Computed values

Cu5Ga (Cmmm) / r2SCAN / electronic density of states near the Fermi level (within about 0.2 eV): 0.298 states/eV per atom
tetragonal HfAl2Mn3 (P4/mmm) / PBEsol+SOC / electronic density of states near the Fermi level (within about 0.2 eV): 1.038 states/eV per atom / maximum site-projected spin moment: 2.760 μ_B / highest atom-resolved orbital moment mL in absolute value: 0.032 μ_B
monoclinic Ca3CoC4 (C2/m) / HSE06 / electronic density of states near the Fermi level (within about 0.2 eV): 0.209 states/eV per atom
orthorhombic Nb3MoCo2 (Fmm2) / MS1 / electronic density of states near the Fermi level (within about 0.2 eV): 0.892 states/eV per atom
InNiVBr6 (P312) / r2SCAN (remark: not the ground state) / electronic density of states near the Fermi level (within about 0.2 eV): 0.329 states/eV per atom / spin polarization ratio near the Fermi energy: 75.36 % / maximum site-projected spin moment: 2.431 μ_B
tetragonal SrPb2SnO (P4/mmm), at the lattice parameters of Ba2SrSnO / r2SCAN (remark: doubtful) / electronic density of states near the Fermi level (within about 0.2 eV): 0.255 states/eV per atom
orthorhombic HfTi2NbN4 (Pmm2) / HSE12+SOC / electronic density of states near the Fermi level (within about 0.2 eV): 0.349 states/eV per atom
tetragonal Ti2Pt2Ni2InAl (P-4m2), under uniaxial strain of -1% in the [001] direction / rev-vdW-DF2 / electronic density of states near the Fermi level (within about 0.2 eV): 0.793 states/eV per atom
orthorhombic YZn3Cu2 (Cmmm) / HSE06 / electronic density of states near the Fermi level (within about 0.2 eV): 0.399 states/eV per atom
Ba4Pt (Pm-3m) / SG4 / electronic density of states near the Fermi level (within about 0.2 eV): 0.763 states/eV per atom
D03 Cu3Al, under uniaxial strain of +1.5% in the [111] direction / BLYP / electronic density of states near the Fermi level (within about 0.2 eV): 0.272 states/eV per atom / average Fermi velocity: 11.97 10⁵ m/s / ΔE vs. the undeformed cell: 2.157 meV/atom / applied uniaxial stress (σ > 0 for tension): 3.305 GPa
Au5Cu (P4/mmm) / r2SCAN / electronic density of states near the Fermi level (within about 0.2 eV): 0.258 states/eV per atom
rhombohedral ordered NbGa0.5Al1.5 (R-3m) / HSE06 / electronic density of states near the Fermi level (within about 0.2 eV): 0.479 states/eV per atom
Ti2MoS5Se (P3m1) / GFN1-xTB (tight binding) (remark: doubtful: it relaxed to a cell whose proportions differ from the given one's by over 8%) / electronic density of states near the Fermi level (within about 0.2 eV): 0.986 states/eV per atom / G_Hill: 16.56 GPa / E_Hill: 44.06 GPa / C11: 98.01 GPa / C12: 23.13 GPa / C13: 20.36 GPa
monoclinic Au4SnSiBi4 (Pm) / r2SCAN / electronic density of states near the Fermi level (within about 0.2 eV): 0.359 states/eV per atom
hexagonal AlNiP (P63/mmc), at the lattice parameters of MgNiP / LDA (VWN) / electronic density of states near the Fermi level (within about 0.2 eV): 0.520 states/eV per atom / maximum site-projected spin moment: 0.000 μ_B